| formula | space group | system | theory | remark | magnetic moment [μB per atom] |
|---|---|---|---|---|---|
| cubic PuRu | No. 221 | under uniaxial strain of +1.6% in the [110] direction | GGA-PBEsol | doubtful | 2.14 |